When neutral N in an interstitial position (N(i)) in Ti2Ag in I4/mmm (in-plane strain: +2% biaxial, plane: (001), cell size: 27 atoms, μ_Ti at the Ti-rich limit) is calculated with LDA (remark: doubtful: it includes the strain energy of another functional's geometry), the defect formation enthalpy ΔHf is -3.39 eV.
When a neutral Se-on-W antisite (next to 6 Se) in W2Se3Te in P3m1 (24-atom cell, from the pure elements) is calculated with PET-OMat-S+D3(BJ) (machine-learned potential), the defect formation enthalpy ΔHf is 3.92 eV.
When a neutral Sb vacancy in FeSbO4 in Cmmm (24-atom cell, from the pure elements) is calculated with GGA-PBEsol (remark: doubtful), the defect formation enthalpy ΔHf is 6.68 eV.
When a neutral Mg-on-Zn antisite (site 4 of 4) in Mg3Zn4O7 in R3m (42-atom cell, from the pure elements) is calculated with GGA-PBE, the defect formation enthalpy ΔHf is -2.44 eV.
We ran GGA-PBE on a neutral vacant Ca site (Va(Ca)) in CaSi2 (calcium disilicide) in P4_332 (24-atom host supercell, Si-rich regime) (remark: doubtful) and found that its defect formation enthalpy ΔHf is 1.31 eV.
We ran MACE-MPA-0+D3(BJ) (machine-learned potential) on a neutral H interstitial in InAl5Sb6 in C222 (24-atom cell, from the pure elements) and found that its defect formation enthalpy ΔHf is 0.83 eV.
We ran GGA-PBE on a neutral P-on-As antisite defect (P(As)) (site 2 of 3) in ordered InP0.125As0.875 in R3 (32-atom host supercell, chemical potentials taken from the elemental phases) and found that its defect formation enthalpy ΔHf is 0.03 eV.
We ran LDA on a neutral Ag vacancy in cuprite-type Ag2O in Pn-3m (48-atom cell, O-rich) and found that its defect formation enthalpy ΔHf is 0.33 eV.
When a neutral vacant Te site (Va(Te)) in WMoSe2Te2 in P-6m2 (24-atom host supercell, chemical potentials taken from the elemental phases) is calculated with vdW-DF-cx (remark: doubtful: it includes the strain energy of another functional's geometry), the defect formation enthalpy ΔHf is 2.41 eV.
When a neutral Al vacancy (next to 4 As) in Al3As2Sb in P3m1 (24-atom cell, from the pure elements) is calculated with GGA-PBEsol (remark: doubtful), the defect formation enthalpy ΔHf is 3.34 eV.
When a neutral O vacancy (4-fold site) in HfZr2TiO8 in I-42m (24-atom cell, from the pure elements) is calculated with r²SCAN (remark: doubtful: it includes the strain energy of another functional's geometry), the defect formation enthalpy ΔHf is 5.99 eV.
We ran PW91 on the neutral Si self-interstitial (Si(i)) in ordered Sn0.25Si0.25Ge0.5 in Pm (24-atom host supercell, chemical potentials taken from the elemental phases) (remark: doubtful: it includes the strain energy of another functional's geometry) and found that its defect formation enthalpy ΔHf is 2.78 eV.
When a neutral Al vacancy (10-fold site) in ThFe4Al8 in C2/m (26-atom cell, from the pure elements) is calculated with GGA-PBEsol (remark: doubtful: it relaxed to a cell whose proportions differ from the given one's by over 8%), the defect formation enthalpy ΔHf is 2.73 eV.
We ran GGA-PBE on a neutral vacant Pt site (Va(Pt)) in half-Heusler MgPtSb in F-43m (24-atom host supercell, chemical potentials taken from the elemental phases) and found that its defect formation enthalpy ΔHf is 1.92 eV.
We ran GGA-PBEsol on the neutral Ni self-interstitial (Ni(i)) in Ti2CoNiSi8 in Cmmm (24-atom host supercell, chemical potentials taken from the elemental phases) (remark: doubtful: it includes the strain energy of another functional's geometry) and found that its defect formation enthalpy ΔHf is -0.66 eV.
We ran GGA-PBE on a neutral Cl vacancy in CaCH2O3Cl in C2/m (32-atom cell, from the pure elements) (remark: doubtful: it includes the strain energy of another functional's geometry) and found that its defect formation enthalpy ΔHf is 3.58 eV.
We ran GGA-PBE on a neutral Ge interstitial in Si6Ge5Sn in P3m1 (36-atom cell, from the pure elements) and found that its defect formation enthalpy ΔHf is 2.47 eV.
We ran LDA on a neutral Sn-on-Co antisite defect (Sn(Co)) in Remeika phase La3Co4Sn13 (40-atom host supercell, chemical potentials taken from the elemental phases) (remark: doubtful: it includes the strain energy of another functional's geometry) and found that its defect formation enthalpy ΔHf is 2.42 eV.
We ran r²SCAN on a neutral vacant Ge site (Va(Ge)) (site 2 of 2) in SnGe2S3 in P3m1 (24-atom host supercell, chemical potentials taken from the elemental phases) (remark: doubtful: it includes the strain energy of another functional's geometry) and found that its defect formation enthalpy ΔHf is -0.32 eV.
We ran GGA-PBEsol on a neutral vacant Ti site (Va(Ti)) in a sheet of TiSTe (+3% in-plane biaxial strain, 36-atom supercell, referenced to the pure elements) and found that its defect formation enthalpy ΔHf is 4.01 eV.
When a neutral Mo interstitial in NbMoTe4 in P-6m2 (24-atom cell, from the pure elements) is calculated with r2SCAN+SOC (remark: doubtful: it includes the strain energy of another functional's geometry), the defect formation enthalpy ΔHf is 1.54 eV.
We ran GGA-PBEsol on a neutral Si vacancy (next to 2 Ge and 2 Si) in GeSi5 in Imm2 (30-atom cell, Si-rich) and found that its defect formation enthalpy ΔHf is 3.14 eV.
When a neutral vacant Mg site (Va(Mg)) in MgNiH2 in P4/mmm (biaxial ε∥ = +1%, (001) plane in the ordered lattice's basis, cell size 32 atoms, μi at pure-element values) is calculated with GGA-PBEsol (remark: doubtful), the defect formation enthalpy ΔHf is 1.31 eV.
When a neutral vacant Mo site (Va(Mo)) in ordered W0.5Mo0.5Si2 in Cmmm (36-atom host supercell, chemical potentials taken from the elemental phases) is calculated with PET-OMat-S (machine-learned potential), the defect formation enthalpy ΔHf is 3.89 eV.